DFT results

compound; symmetry; theory; relative energy of the zinc-blende phase [meV per atom]
rock-salt rubidium fluoride; -; DFT (r2SCAN); 122
TiH (titanium monohydride); Fm-3m; DFT (r2SCAN); 15